Calculated properties

Formula, Space group, Functional, Calculated min. direct gap (incl. SOC) [eV]
monoclinic Na2Au2ThTe4, "C2/m, monoclinic", r²SCAN+rVV10, 0.28